Calculated properties

Q: What does r²SCAN give for Ba₂ZnTeO₆ (Fm3̄m)?
A: The m*_e along the lightest axis is 0.25 mₑ, the maximum directional electron effective mass is 0.25 mₑ, the interband spacing to the next-higher band at the electron band edge is 4.08 eV, the minimum interband spacing to the next-higher band over near-edge electron states is 4.02 eV, the energy separation between the CBM and the opposite-spin conduction band edge is 0.00 eV and the minimum eigenvalue of the hole effective-mass tensor is 2.21 mₑ.